PBEsol gives the Ti_i[0] defect in TiMoC [P3m1, no. 156] (supercell size: 27 atoms, reference: pure elements) a formation energy E_f of 5.12 eV.
PBE+D3 predicts that the (110) AgCuZn2 surface [P4/mmm, no. 123] (film thickness 6.4 Å) (remark: doubtful: it includes the strain energy of another functional's geometry) has a surface energy per unit area of 1.60 J/m².
RPBE predicts that rocksalt aluminum antimonide [Fm-3m, no. 225] (remark: doubtful) has a DOS within ~0.4 eV of E_F of 0.490 states/eV per atom.
PBE gives the Va_Ta[0] defect in Ta2NbC3 [Immm, no. 71] (calculated in a cell of 30 atoms) an average nearest-neighbor outward relaxation at the defect site of 0.049 Å and a greatest distance moved by any host atom of 0.116 Å.
PBEsol gives the C_N defect (next to 2 In and 4 Sc) in YSc2InN4 [P4/mmm, no. 123] (site fraction 1/16) a lattice parameter along the a axis of 4.645 Å, a lattice constant c of 4.629 Å, an average distance from the impurity site to the 6 nearest atoms of 2.318 Å and a relative change in mean atomic volume of 0.567 %.
PBE predicts that HfZr2TiO8 [P-42m, no. 111] has a crystal density of 6.732 g/cm3, an average nearest-neighbour interatomic distance of 2.005 Å, a lattice parameter along the a axis of 5.101 Å, a lattice constant c of 5.089 Å, an average distance from Zr to its 8 nearest neighbors of 2.230 Å and an average distance from Hf to its 8 nearest neighbors of 2.217 Å.
PBEsol predicts that the (100) surface of Ta2AsP [Imm2] (5.0 Å film) has an average nearest-neighbour interatomic distance of 2.475 Å, a film thickness measured between the outermost atomic centers of 3.740 Å and a shortest nearest-neighbor distance of 2.347 Å.
MACE-MPA-0+D3(BJ) (machine-learned potential) predicts that Bi2Sb2Se3TeS2 [Pm] has an atomic volume of 27.6 A^3/atom.